Compound  Symmetry  System  Theory  Result  observed
Sc2CI  P63/mmc  -  r2SCAN+rVV10  bulk modulus B 86 GPa  -
intermetallic W4Ni2Rh3Ir7  Pm  -  r²SCAN  calculated density 18.61 g/cm³; formation energy ΔEcp relative to the most competing phases 12 meV atom⁻¹; E_coh 7.02 eV atom⁻¹; electronic DOS g(EF) 0.71 per eV per atom  -
ThTiO4  I41/a  gap: HSE06, wavelength: 589, thickness: 500  r2SCAN with independent particles and HSE06's gap, at long wavelengths  static refractive index in the independent-particle approximation 2.10; Δn(ω→0) in the IPA 0.067  -
MgGa2SiN4  Pmn21  -  r2SCAN+rVV10  magnetic moment 0.0 Bohr magnetons per atom  -
PrNi  Cmcm  -  r²SCAN  G 16 GPa; E 44 GPa  -
calcium ruthenium aluminum boride (Ca2Ru2Al2B)  C2/m  -  r²SCAN  cell volume per atom 19 Å³ per atom  -
HfSi2N4  P-3m1  neutral N vacancy, N-rich  r²SCAN  E_f 3.9 eV  -
lutetium titanium nitride (Lu2Ti2N3)  R-3m  -  r²SCAN  cell volume per atom 13 Å³ per atom  -
lithium copper hafnium oxide (Li23CuHf12O36)  C2  -  HSE  computed band gap in the presence of spin-orbit coupling 3.85 eV  -
ordered In0.25Ga0.75As  I-42m  -  HSE06+D3  computed smallest direct band-gap energy Eg,dir 1.25 eV; computed band gap in the presence of spin-orbit coupling 1.13 eV; calculated density 5.56 g/cm³; formation energy ΔEcp relative to the most competing phases 12 meV atom⁻¹  In0.25Ga0.75As (alloy, F-43m): band gap = 1.18 eV (film, strained on GaAs, optical measurement)
Cs  Im-3m  -  r2SCAN+rVV10  calculated density 1.88 g/cm³; E_coh 0.78 eV atom⁻¹; electronic DOS g(EF) 1.203 per eV per atom  density = 1.88 g/cm³ (293 K, given as specific gravity), cohesive energy = 0.804 eV per atom (bcc)
Hf2ZrOs4Ir2Al2Si  P-3m1  (11-20) surface  r²SCAN  surface energy 2.5 J m⁻²  -